| formula | symmetry | system | functional | remark | calculated band gap [eV] |
|---|---|---|---|---|---|
| (100)-oriented SrCoSi surface | #129 | film thickness 9.7 Å | r2SCAN+rVV10 | - | 0.00 |
| (010)-oriented BaScAuSe3 surface | #11 | film thickness 4.1 Å | HISS | - | 2.91 |
| Ge2S3Se | - | free-standing 2D crystal | hybrid DFT (HSE06) | - | 0.84 |
| (100)-oriented TaRhCoZn surface | #119 | film thickness 8.0 Å | hybrid DFT (HSE06) | - | 0.00 |
| NaBa2RuO6 | Fm-3m | - | DFT (PBEsol) | - | 0.00 |
| KLiTiCrSe4 | #10 | - | WC | doubtful | 0.00 |
| AgCu3 | #123 | - | HSE12 | - | 0.00 |
| VOF2 | #44 | - | HSE06+D3 | - | 3.64 |
| (010)-oriented PtAg surface | #59 | film thickness 9.4 Å | DFT (r2SCAN) | - | 0.00 |
| V3Ga2 | - | (100) thin film, approximately 10 Å thick | DFT (r2SCAN) | - | 0.00 |
| LaPd4Ge2 | P42/mnm | (001) surface, 7.9 Å film | DFT (PBEsol) | - | 0.00 |
| NiAu5 | #12 | - | HSEsol | - | 0.00 |
| alpha″-Fe8N | - | - | HSE12 | - | 0.00 |
| BaCaAuO2Cl | #10 | - | HISS | - | 4.02 |
| Hg4SrZn3O8 | #166 | - | PBE0 | - | 3.25 |
| NbNi2 | P63/mmc | - | hybrid DFT (HSE06) | - | 0.00 |
| (101)-oriented La3Zn2 surface | #139 | film thickness 3.7 Å | HISS | - | 0.00 |
| CoCr2Te4 | - | (001) film, about 12 Å thick (on the ordered crystal's own axes), with Se for the outermost Te | hybrid DFT (HSE06) | - | 0.00 |
| Pd4CuAg | P-1 | - | DFT (r2SCAN) | - | 0.00 |
| Ag2Al2S3Te | C2 | - | DFT (PBEsol) | - | 1.44 |
| (100)-oriented Pd8Al2Sb surface | #12 | film thickness 6.6 Å | hybrid DFT (HSE06) | - | 0.00 |
| (001)-oriented Ag2Al surface | #15 | film thickness 11.5 Å | hybrid DFT (HSE06) | - | 0.00 |
| Hf6Fe2CoN6 | #69 | - | hybrid DFT (HSE06) | - | 0.00 |
| GeSSe | #25 | free-standing 2D crystal, layer count 3 | HISS | - | 1.04 |